Calculated properties

Calculations on a sheet of TaVMo2O11 in R3m (1 layer) with HSE03 yield a calculated E_gap of 2.39 eV. Calculations on triclinic Hf4Ni2AsP in P-1, triclinic with HSE06 yield a calculated E_gap of 0.00 eV. Calculations on cubic TiNbVSn in F-43m, cubic with r2SCAN (remark: doubtful) yield a calculated E_gap of 0.00 eV. Calculations on a (101)-oriented tetragonal HfTi2Al4 surface in I4/mmm, tetragonal (12.4 Å slab) with HISS yield a calculated E_gap of 0.00 eV.